| Compound | Space group | System | Method | Bulk modulus [GPa] |
|---|---|---|---|---|
| full-Heusler ZrRu2Sn | - | - | optB86b-vdW | 206 |
| CaLa3Se4 | Cmmm | - | optB88-vdW | 66 |
| Ca3SiO5 | I4/mcm | - | rigid-ion Morse (force field) | 97 |
| MgSb2O6 | P-421m | at the lattice parameters of MgBi2O6 | SevenNet-0 (machine-learned potential) | 65 |
| LiNbIrIn | F-43m | - | PET-OMAD-S (machine-learned potential) | 160 |
| Cd8SeTe7 | Pmm2 | - | PET-OMat-S+D3(BJ) (machine-learned potential) | 41 |
| Pb2HgS2Cl2 | C2/m | - | rev-vdW-DF2 | 23 |
| SrEu4Mg | P4/mmm | at the lattice parameters of SrCa4Mg | DFT-r2SCAN | 16 |